crystal & symmetry & theory & result \\
\hline
CsInTe2 & I4/mcm & r2SCAN & electronic part of the relative permittivity (εel) 6.07 \\
Ac2MgZrO6 & P2_1/c & PBEsol & electronic part of the relative permittivity (εel) 4.81; lowest optical phonon frequency ω_opt(Γ) 51 1/cm; frequency of the highest optical mode at the Γ point (LO–TO splitting included) 748 1/cm; mean polar phonon frequency 104 1/cm \\
glaserite-type Na2BaMg(PO4)2 & P-3m1 & HSE06 & electronic part of the relative permittivity (εel) 2.61; lowest optical phonon frequency ω_opt(Γ) -105 1/cm; frequency of the highest optical mode at the Γ point (LO–TO splitting included) 1170 1/cm \\
Li2YReO6 & R3 & r2SCAN & electronic part of the relative permittivity (εel) 4.80; lowest optical phonon frequency ω_opt(Γ) 145 1/cm; frequency of the highest optical mode at the Γ point (LO–TO splitting included) 869 1/cm; mean polar phonon frequency 188 1/cm \\
RbHClF & Pmn2_1 & r2SCAN & electronic part of the relative permittivity (εel) 2.05; lowest optical phonon frequency ω_opt(Γ) 37 1/cm; frequency of the highest optical mode at the Γ point (LO–TO splitting included) 2684 1/cm; mean polar phonon frequency 68 1/cm \\
RbUO3Cl & P2_1/m & r2SCAN & electronic part of the relative permittivity (εel) 3.32; lowest optical phonon frequency ω_opt(Γ) 39 1/cm; frequency of the highest optical mode at the Γ point (LO–TO splitting included) 910 1/cm; lowest polar transverse optical phonon frequency ωTO 47 1/cm; Δn(0) 1.53 \\
AuSiP & R3m & HSE06 & electronic part of the relative permittivity (εel) 11.08; lowest optical phonon frequency ω_opt(Γ) 109 1/cm; frequency of the highest optical mode at the Γ point (LO–TO splitting included) 565 1/cm \\
rhombohedral AlF3 & - & r2SCAN & electronic part of the relative permittivity (εel) 1.96 \\
Ca4Si3O9(OH)2 & Ama2 & r2SCAN & electronic part of the relative permittivity (εel) 2.75; lowest optical phonon frequency ω_opt(Γ) 52 1/cm; frequency of the highest optical mode at the Γ point (LO–TO splitting included) 3767 1/cm; mean polar phonon frequency 205 1/cm \\
Na2CuP & Cmcm & r2SCAN & electronic part of the relative permittivity (εel) 8.79; frequency of the lowest-lying optical mode 108 1/cm; frequency of the highest optical mode at the Γ point (LO–TO splitting included) 396 1/cm; vibrational frequency of sodium moving in phase with its own copies 158 1/cm \\
Na2PdCl4 & P4/m & r2SCAN & electronic part of the relative permittivity (εel) 2.92; frequency of the lowest-lying optical mode 49 1/cm; frequency of the highest optical mode at the Γ point (LO–TO splitting included) 344 1/cm; vibrational frequency of sodium moving in phase with its own copies 122 1/cm \\
Tl3GaF6 & Fm-3m & r2SCAN & electronic part of the relative permittivity (εel) 3.15; lowest optical phonon frequency ω_opt(Γ) -87 1/cm; frequency of the highest optical mode at the Γ point (LO–TO splitting included) 547 1/cm \\
TlLu(SO4)2 & P-3 & r2SCAN & electronic part of the relative permittivity (εel) 2.80 \\
HgAl2Te4 & I-4 & r2SCAN & electronic part of the relative permittivity (εel) 8.28 \\
MgGeTe2 & R-3m & r2SCAN & electronic part of the relative permittivity (εel) 16.29 \\
LiPaP2 & P2_1/c & r2SCAN & electronic part of the relative permittivity (εel) 22.36 \\